DFT results

A 2D slab of CdBr2 (cadmium bromide) (constrained to the CdCl2 lattice) was studied in PBEsol, where its electron affinity equals 3.6 eV. A 2D slab of PtTiS2Se2 was studied in HSE06, where its electron affinity equals 4.9 eV. Within PBE, a 2D slab of Sb2Ge2S5 is found to have an electron affinity of 4.9 eV. Within r²SCAN+rVV10, a 2D slab of CdTeMoO6 is found to have an electron affinity of 4.8 eV. A 2D slab of Hf4P2Se3SCl2 was studied in PBE (remark: doubtful), where its electron affinity equals 5.0 eV. Within WC, a sheet of BiSbGa2Te6 (+1.5% biaxial strain in its plane) (remark: doubtful) is found to have an electron affinity of 4.7 eV. A sheet of Sn2STe (+2% biaxial strain in its plane) was studied in HSE06@PBE, where its electron affinity equals 3.4 eV. A 2D slab of SnTiF8 (ε_biax = +2% in plane) was studied in LAK, where its electron affinity equals 6.8 eV. Within PW91, a 2D slab of InS (indium monosulfide) is found to have an electron affinity of 3.8 eV. Within r2SCAN, a sheet of GeSb2Se4 (remark: doubtful) is found to have an electron affinity of 5.5 eV. A 2D slab of ordered GeS0.25Se0.25Te0.5 was studied in PBE, where its electron affinity equals 3.6 eV. A 2D slab of MoW2S4Se2 was studied in HSE03 (remark: doubtful), where its electron affinity equals 3.9 eV.